First-principles data

O$_2$PbSeZr in P4/mmm (at 5 GPa) was studied in HSE06@PBE, where its theoretical E$_{gap}$ equals 1.34 eV.